First-principles data

near-interface Sb_Si defect on a Si DB site (three N neighbors) in the SiO2/Si3N4 stack, within non-crystalline Si3N4, 2.0 Å from interface no. 1 by TASK (remark: one site in one model; a metastable level in HSE06; the glass itself may hold the carrier; the same calculation in HSE06 missed its lab check) -> Fermi level above the amorphous Si3N4 VBM at which charge states 0 and -1 have equal formation energy 3.99 eV